We ran ωB97M-V//PBE0-D3(BJ) on the gas-phase reaction SiCpH3 → SiH3 + Cp (remark: not checked against measurements) and found that its bond strength as the dissociation enthalpy at T = 298 K is 300.6 kJ mol⁻¹, its reaction free energy at 298 K and 1 bar is 248 kJ mol⁻¹, its reaction free energy at 500 K and 1 bar is 213 kJ mol⁻¹ and its reaction free energy at 700 K and 1 bar is 179 kJ mol⁻¹.
When an O atom (bonded to 2 In, 1 Ga and 1 Zn at 2.04 to 2.22 Å) in amorphous phase of In-Ga-Zn-O with 4:1:1 cation stoichiometry (defect-free quenched configuration #4) is calculated with r2SCAN with semicore states (remark: such values missed their lab check; a learned potential made the glass), the electric quadrupole coupling constant C_Q of the O-17 nucleus is 3.12 MHz.
We ran LC-ωPBE-D3(BJ)/SMD//B3LYP-D4 with no outer waters on the aqueous equilibrium [Ag(CN)3]²⁻ + CN⁻ ⇌ [Ag(CN)4]³⁻ (ligand, in any protonation state: cyanide) (remark: the same calculation in ωB97M-V/SMD missed its lab check; the method's mean absolute error on like measurements is 8.8 log units) and found that its log10 of the stability constant at 25 °C is -1.4.
We ran r2SCAN with semicore states on an In atom (bonded to 5 O at 2.02 to 2.55 Å) in amorphous In-Ga-Zn oxide (In:Ga:Zn = 3:1:1) (defect-free, quenched sample 1) (remark: such values missed their lab check, which had only other elements; a learned potential made the glass; the sign means little, as η is near 1) and found that its C_Q(¹¹⁵In) is -357 MHz.
We ran harmonic transition-state theory on r2SCAN+rVV10//rev-vdW-DF2 on breakdown of CH₃C(C)CC(CH)CH₃ already adsorbed on ruthenium (10-11) into CH₃C(C)CCCH₃* and CH* (remark: the same calculation in rev-vdW-DF2 missed its lab check on barriers) and found that its 200 °C forward rate constant, log10(k/s⁻¹) is 6.7, its 300 °C forward rate constant, log10(k/s⁻¹) is 7.8, its 400 °C forward rate constant, log10(k/s⁻¹) is 8.6 and its log10 of the site-normalized backward rate constant in s⁻¹ at unit coverages, 300 °C is -0.8.
We ran r2SCAN+rVV10 on the reaction Si-O + HF → Si-F + H-O of one molecule with one Si-O bond in porous OSG (SiCOH) with CH3/Si = 2/3 (Si₂₇C₁₈O₄₅H₅₄ cell) (one typical bond, r = 1.62 Å, θ(Si–O–Si) = 139°, nearest neighbors of attacked Si: 3 O and 1 C, of leaving O: 2 Si) (remark: this method missed its lab check on reaction energies; the glass is a bond-switching model) and found that its reaction energy ΔE referenced to the isolated molecule and the bare glass, negative if favorable is -0.35 eV.
We ran ωB97X-D3(BJ) on the protolytic elimination of CH₄ from Al(CH₃)₂Cl + N₂H₄ to form Al(NH₂NH)(CH₃)Cl in the gas phase and found that its new Al–N bond length in the first product is 1.82 Å, its Al–N Mayer bond order in the first product (new bond) is 1.45, its Hirshfeld charge of Al in the first product is 0.51 e, its newly formed H–C bond distance in product 2 is 1.10 Å and its MBO(H–C) for the new bond in the second product is 1.00.
When AlCl₂F* → AlCl₂* + F* on Al/Rh-terminated RhAl(110) is calculated with harmonic transition-state theory on RPBE//rev-vdW-DF2, the 200 °C forward rate constant, log10(k/s⁻¹) is 6.8, the 300 °C forward rate constant, log10(k/s⁻¹) is 8.0, the 400 °C forward rate constant, log10(k/s⁻¹) is 8.8, the log10 of the site-normalized backward rate constant in s⁻¹ at unit coverages, 300 °C is 10.8 and the log10 of the reaction probability per gas-surface collision at 300 °C is -0.2.